Calculated properties

We ran SG4 on the (110) tetragonal Ti₃MoNi₂ surface (P4/mmm, no. 123) (film thickness 6.6 Å) and found that its DOS within ~0.2 eV of EF is 1.345 states/eV per atom.
When Ge replacing Nb in monoclinic TlNbOF₄ (C2, no. 5) (1 out of 4) is calculated with AM05, the total magnetization of the cell is 1 μB and the largest local spin magnetic moment μ_spin is 0.825 μB.
We ran SevenNet-l3i5 (machine-learned potential) on cubic CaMgYZn (F4̄3m, no. 216) and found that its G_VRH is 17.30 GPa, its polycrystalline Young's modulus (Hill) is 44.97 GPa, its elastic constant C11 is 53.46 GPa, its elastic constant C12 is 29.40 GPa, its elastic constant C44 is 22.06 GPa and its isotropic Poisson ratio (VRH) is 0.300.
We ran DFT (r2SCAN) on Al replacing Sb in tetragonal YGa₂Sb (P4/mmm, no. 123) (1 out of 8) and found that its DOS within ~0.4 eV of EF is 0.370 states/eV per atom.
We ran r2SCAN+SOC on rhombohedral TiHf₂NbC₄ (R3m, no. 160) (remark: doubtful: it includes the strain energy of another functional's geometry) and found that its formation energy from the elements is -1.00 eV/atom.
We ran MACE-MPA-0 (machine-learned potential) on orthorhombic CoPTe (Pca2₁, no. 29) and found that its volume per atom is 17.0 Å³ per atom.
We ran hybrid DFT (HSE06) on the neutral Te vacancy (site 2 of 2) in monoclinic Ge₆S₃SeTe₂ (Pm, no. 6) (24-atom supercell, elemental reference states) (remark: doubtful: it includes the strain energy of another functional's geometry) and found that its energy of formation is 1.55 eV.
We ran BEEF-vdW on a neutral Ga-on-Pd antisite (9-fold site) in Y3Pd4Ga4 (C2/m) (33-atom cell) (remark: doubtful: the average over energy may be far from the value at the Fermi level itself, and can even change the other way) and found that its DOS within ~0.4 eV of EF is 0.560 states/eV per atom.